Simulation summary

Task: estimate the MS2 result for Nb2WCN2 (I4mm) (remark: doubtful: it includes the strain energy of another functional's geometry).
Answer: ΔE_f -0.48 eV atom⁻¹